{"formula": "L12 Ni3Pt", "xc": "SevenNet-l3i5 (machine-learned potential)", "heat of formation [eV/atom]": -0.09}
{"formula": "Ge2S5SiSn", "sg": "Cm", "xc": "MACE-MPA-0 (machine-learned potential)", "heat of formation [eV/atom]": -0.25}
{"formula": "NaLaSn2O6", "sg": "I-42m", "xc": "PBE", "heat of formation [eV/atom]": -2.02}
{"formula": "Ge3SiTi2", "sg": "C222", "xc": "PBE", "heat of formation [eV/atom]": -0.42}
{"formula": "SrAgOF", "sg": "P4/nmm", "xc": "SevenNet-0 (machine-learned potential)", "heat of formation [eV/atom]": -1.99}
{"formula": "Hg4CdTe5", "sg": "Imm2", "xc": "vdW-DF-cx", "heat of formation [eV/atom]": -0.13}
{"formula": "NbSi4TaTi2", "sg": "Pmmm", "xc": "PET-OMat-S (machine-learned potential)", "heat of formation [eV/atom]": -0.39}
{"formula": "InS3Sb3Se3", "sg": "R3m", "xc": "LDA", "heat of formation [eV/atom]": -0.34}
{"formula": "MnCoAl2", "sg": "P4/mmm", "xc": "SevenNet-0 (machine-learned potential)", "heat of formation [eV/atom]": -0.48}
{"formula": "Cu2PbSnTe4", "sg": "I-4", "xc": "PET-OMAD-S (machine-learned potential)", "heat of formation [eV/atom]": -0.05}
{"formula": "WMo3Te8", "sg": "Pmm2", "xc": "rev-vdW-DF2", "heat of formation [eV/atom]": -0.21}
{"formula": "S5Se3Sn4", "sg": "Cm", "case": "Cm order with 46% unlike pairs", "xc": "r2SCAN+D3(BJ)", "remark": "doubtful: it includes the strain energy of another functional's geometry", "heat of formation [eV/atom]": -0.53}
{"formula": "AgPbSn", "sg": "Fmmm", "xc": "LDA", "heat of formation [eV/atom]": 0.01}
{"formula": "C4Nb3Ti3", "sg": "P-3m1", "xc": "MACE-MPA-0 (machine-learned potential)", "heat of formation [eV/atom]": -0.55}
{"formula": "CoNiGeSi", "sg": "Pm", "xc": "PBEsol", "remark": "doubtful: it includes the strain energy of another functional's geometry", "heat of formation [eV/atom]": -0.46}
{"formula": "D022 TaAl3", "sg": "I4/mmm", "xc": "PBEsol", "heat of formation [eV/atom]": -0.32, "measured": "formation enthalpy = -95.3 kJ/mol, or -0.247 eV/atom (298 K, Knudsen effusion mass spectrometry)"}